First-principles data

Calculations on an O atom (bonded to 3 Ga; 3.44 Å from the defect) at interstitial H (charge +1; as a hydroxyl; nearest metals Ga at 2.5 Å, In at 2.6 Å, Ga at 2.7 Å, In at 2.9 Å and Ga at 2.9 Å) in amorphous indium gallium zinc oxide with an atomic ratio of In:Ga:Zn = 2:3:1 with r²SCAN (remark: not checked against measurements; a learned potential made the glass; without the cell's charged background, about 0.2 eV higher per unit of positive charge; with the core hole its sign may differ) yield an initial-state O 1s core-level shift (CLS) from the mean O binding energy in the defect-free film of 0.13 eV and an O 1s binding energy shift in the initial-state approximation, relative to the same atom without the defect of 0.01 eV. With r²SCAN, we obtain for an O atom (bonded to 3 In; 2.78 Å from the defect) at an O vacancy with one H 2.0 Å away (charge -1; as H on metal; the missing O was bonded to 3 In and 1 Ga; the metals nearest to the vacant site are Ga at 1.8 Å, In at 1.8 Å, In at 2.2 Å, In at 2.4 Å and Ga at 3.8 Å) in amorphous indium gallium zinc oxide with an atomic ratio of In:Ga:Zn = 3:2:1 (remark: not checked against measurements; a learned potential made the glass; it may ionize in a larger cell; metals trap two of the electrons, and in HSE06 such forms are almost never as stable as charge +1; without the cell's charged background, about 0.2 eV higher per unit of positive charge; with the core hole its sign may differ) an initial-state O 1s core-level shift (CLS) from the mean O binding energy in the defect-free film of -0.19 eV and an O 1s binding energy shift in the initial-state approximation, relative to the same atom without the defect of 0.12 eV. With r²SCAN, we obtain for an O atom (neighbours Ga at 1.87 Å (which has 4 O), In at 2.06 Å (7 O), In at 2.18 Å (6 O); 3.84 Å from the defect) at an O vacancy (charge 0; the missing O was bonded to 1 In and 2 Ga; nearest metals Ga at 1.5 Å, In at 1.5 Å, Ga at 2.5 Å, Ga at 3.3 Å and In at 3.4 Å) in amorphous In-Ga mixed oxide with a molar In-to-Ga ratio of 1:2 (remark: not checked against measurements; a learned potential made the glass; with the core hole its sign may differ) an initial-state O 1s core-level shift (CLS) from the mean O binding energy in the defect-free film of 0.32 eV and an O 1s binding energy shift in the initial-state approximation, relative to the same atom without the defect of -0.32 eV. With r²SCAN, we obtain for an O atom (bonded to 3 In; 3.01 Å from the defect) at an O vacancy (charge +2; the missing O was bonded to 3 In; nearest metals In at 2.2 Å, In at 2.4 Å, In at 2.6 Å, In at 3.0 Å and In at 3.4 Å) in amorphous In2O3 (a-In2O3) (remark: not checked against measurements; a learned potential made the glass; without the cell's charged background, about 0.2 eV higher per unit of positive charge; with the core hole its sign may differ) an initial-state O 1s core-level shift (CLS) from the mean O binding energy in the defect-free film of 0.22 eV and an O 1s binding energy shift in the initial-state approximation, relative to the same atom without the defect of 0.29 eV. Calculations on an O atom (neighbours Ga at 1.84 Å (which has 4 O), Ga at 1.88 Å (3 O), In at 2.17 Å (6 O); 2.49 Å from the defect) at an O vacancy (charge 0; the missing O was bonded to 1 In and 2 Ga; nearest metals Ga at 1.5 Å, In at 1.6 Å, Ga at 2.6 Å, Ga at 3.3 Å and In at 3.4 Å) in amorphous In-Ga mixed oxide with a molar In-to-Ga ratio of 1:1 with r²SCAN (remark: not checked against measurements; a learned potential made the glass; with the core hole its sign may differ) yield an initial-state O 1s core-level shift (CLS) from the mean O binding energy in the defect-free film of -0.03 eV and an O 1s binding energy shift in the initial-state approximation, relative to the same atom without the defect of 0.34 eV. With r²SCAN, we obtain for an O atom (bonded to 3 Ga; 2.94 Å from the defect) at interstitial H (charge +1; as a hydroxyl; nearest metals Ga at 2.4 Å, Ga at 2.5 Å, Ga at 3.0 Å, Ga at 3.1 Å and Ga at 3.2 Å) in amorphous Ga2O3 (a-Ga2O3) (remark: not checked against measurements; a learned potential made the glass; without the cell's charged background, about 0.2 eV higher per unit of positive charge; with the core hole its sign may differ) an initial-state O 1s core-level shift (CLS) from the mean O binding energy in the defect-free film of 0.47 eV and an O 1s binding energy shift in the initial-state approximation, relative to the same atom without the defect of 0.04 eV. Calculations on an O atom (bonded to 3 Ga; 2.83 Å from the defect) at an O vacancy holding one H (charge -1; as H on metal; the missing O was bonded to 3 Ga; nearest metals Ga at 1.6 Å, Ga at 1.7 Å, Ga at 2.2 Å, Ga at 3.2 Å and Ga at 3.3 Å) in amorphous Ga-Zn oxide (Ga:Zn = 5:1) with r²SCAN (remark: not checked against measurements; a learned potential made the glass; metals trap two of the electrons; without the cell's charged background, about 0.2 eV higher per unit of positive charge; with the core hole its sign may differ) yield an initial-state O 1s core-level shift (CLS) from the mean O binding energy in the defect-free film of 0.31 eV and an O 1s binding energy shift in the initial-state approximation, relative to the same atom without the defect of -0.09 eV. With r²SCAN, we obtain for an O atom (bonded to 3 Ga; 2.43 Å from the defect) at interstitial H (charge -1; as H on metal; nearest metals Ga at 1.6 Å, Ga at 1.6 Å, Ga at 2.5 Å, Ga at 3.1 Å and Ga at 3.3 Å) in amorphous indium gallium zinc oxide with an atomic ratio of In:Ga:Zn = 1:4:1 (remark: not checked against measurements; a learned potential made the glass; usually not the lowest form at this charge; includes a lasting rearrangement of the glass; without the cell's charged background, about 0.2 eV higher per unit of positive charge; with the core hole its sign may differ) an initial-state O 1s core-level shift (CLS) from the mean O binding energy in the defect-free film of -0.23 eV and an O 1s binding energy shift in the initial-state approximation, relative to the same atom without the defect of -0.24 eV. Calculations on an O atom (bonded to 2 Ga and 1 Zn; 3.35 Å from the defect) at an O vacancy (charge +2; the missing O was bonded to 2 Ga and 1 Zn; nearest metals Ga at 1.9 Å, Ga at 2.1 Å, Zn at 2.5 Å, Ga at 3.4 Å and Ga at 3.5 Å) in amorphous Ga-Zn mixed oxide with a molar Ga-to-Zn ratio of 2:1 with r²SCAN (remark: not checked against measurements; a learned potential made the glass; without the cell's charged background, about 0.2 eV higher per unit of positive charge; with the core hole its sign may differ) yield an initial-state O 1s core-level shift (CLS) from the mean O binding energy in the defect-free film of 0.08 eV and an O 1s binding energy shift in the initial-state approximation, relative to the same atom without the defect of 0.08 eV. With r²SCAN, we obtain for an O atom (bonded to 4 In; to 3 In without the defect; 3.37 Å from the defect) at interstitial H (charge -1; as a hydroxyl; nearest metals In at 2.5 Å, In at 2.7 Å, In at 2.8 Å, In at 3.2 Å and In at 3.3 Å) in amorphous indium gallium zinc oxide with an atomic ratio of In:Ga:Zn = 4:1:1 (remark: not checked against measurements; a learned potential made the glass; metals trap two of the electrons, and in HSE06 such forms are almost never as stable as charge +1; includes a lasting rearrangement of the glass; without the cell's charged background, about 0.2 eV higher per unit of positive charge; with the core hole its sign may differ) an initial-state O 1s core-level shift (CLS) from the mean O binding energy in the defect-free film of 0.04 eV and an O 1s binding energy shift in the initial-state approximation, relative to the same atom without the defect of -0.05 eV. Calculations on an O atom (bonded to 2 Ga and 1 Zn; 3.82 Å from the defect) at an O vacancy with two H 2.2 and 4.7 Å away (charge +2; as one H on metal and a hydroxyl; the missing O was bonded to 2 In, 1 Ga and 1 Zn; the metals nearest to the vacant site are Zn at 2.0 Å, Ga at 2.1 Å, In at 2.5 Å, In at 2.9 Å and Ga at 3.2 Å) in amorphous indium gallium zinc oxide with an atomic ratio of In:Ga:Zn = 1:2:1 with r²SCAN (remark: not checked against measurements; a learned potential made the glass; without the cell's charged background, about 0.2 eV higher per unit of positive charge; with the core hole its sign may differ) yield an initial-state O 1s core-level shift (CLS) from the mean O binding energy in the defect-free film of 0.25 eV and an O 1s binding energy shift in the initial-state approximation, relative to the same atom without the defect of -0.02 eV. With r²SCAN, we obtain for an O atom (bonded to 4 In; 2.56 Å from the defect) at an O vacancy holding two H (charge +2; as one H on metal and a hydroxyl; the missing O was bonded to 4 In; nearest metals In at 1.9 Å, In at 2.0 Å, In at 2.4 Å, In at 2.6 Å and In at 3.3 Å) in amorphous In-Zn mixed oxide with a molar In-to-Zn ratio of 2:1 (remark: not checked against measurements; a learned potential made the glass; includes a lasting rearrangement of the glass; without the cell's charged background, about 0.2 eV higher per unit of positive charge; with the core hole its sign may differ) an initial-state O 1s core-level shift (CLS) from the mean O binding energy in the defect-free film of -0.11 eV and an O 1s binding energy shift in the initial-state approximation, relative to the same atom without the defect of 0.37 eV.